DFT results

| Formula | System | Theory | QTAIM atomic charge of Si in the ground state [e] | Δq_Bader(Si) relative to the pristine bulk [e] |
|---|---|---|---|---|
| 4H-SiC | nearest-neighbor Mg_Si–P_C pair, 4H polytype, charge -1, on the C site with 4 Si at 1.89 Å and the Si site with 4 C at 1.88 to 1.89 Å, atom: Si with 3 C at 1.86 to 1.88 Å and 1 P at 2.12 Å, 2.1 Å from the defect | r²SCAN | 2.65 | -0.08 |